Computed values

Within SevenNet-0 (machine-learned potential), Mg2SnSiAs4 (space group I-4, no. 82) is found to have a min. optical phonon freq. at Γ (imag. as negative) of 62.38 cm⁻¹. 2H-ScCuO2 (space group P6_3/mmc, no. 194) (-1.2% equibiaxial strain in (10-10)) was studied in rigid-ion Morse (force field), where its min. optical phonon freq. at Γ (imag. as negative) equals -70.52 cm⁻¹. In2GaP3 (space group Imm2, no. 44) (uniaxial strain ∥ [001]: -0.8%) was studied in PET-OMat-S (machine-learned potential), where its min. optical phonon freq. at Γ (imag. as negative) equals 66.53 cm⁻¹. Co2NiSi6 (space group I4/mmm, no. 139) (+1.2% equibiaxial strain in (001)) was studied in PET-OMat-S (machine-learned potential), where its min. optical phonon freq. at Γ (imag. as negative) equals 124.9 cm⁻¹. Within PET-OMAD-S+D3(BJ) (machine-learned potential), GaSc2In2N5 (space group R3m, no. 160) is found to have a min. optical phonon freq. at Γ (imag. as negative) of 79.32 cm⁻¹. LaYFe2O6 (space group P4/mmm) was studied in PET-OMat-S (machine-learned potential), where its min. optical phonon freq. at Γ (imag. as negative) equals -253.8 cm⁻¹. Within SevenNet-l3i5 (machine-learned potential), Cd4TeO7 (space group F-43m, no. 216) is found to have a min. optical phonon freq. at Γ (imag. as negative) of -30.23 cm⁻¹. A nanosheet of Sn2PtS4Se2 (-0.8% equibiaxial in-plane strain) was studied in PET-MAD-S 1.6 (machine-learned potential), where its min. optical phonon freq. at Γ (imag. as negative) equals 54.27 cm⁻¹. CrFe2CoNi8 (space group P4/mmm, no. 123) was studied in MACE-MPA-0 (machine-learned potential), where its min. optical phonon freq. at Γ (imag. as negative) equals 108.5 cm⁻¹. Within DFT (PBEsol), B1 indium nitride ((001)-plane biaxial strain: +1.5%, cell clamped out of plane) is found to have a min. optical phonon freq. at Γ (imag. as negative) of 223.6 cm⁻¹. indium monoselenide (InSe) (space group R3m, no. 160) ((0001)-plane biaxial strain: +1.5%, cell clamped out of plane) was studied in PBE+D3(BJ), where its min. optical phonon freq. at Γ (imag. as negative) equals 38.56 cm⁻¹. AgLiTa2S6 (space group Cmmm) was studied in MACE-MPA-0 (machine-learned potential), where its min. optical phonon freq. at Γ (imag. as negative) equals -169.0 cm⁻¹.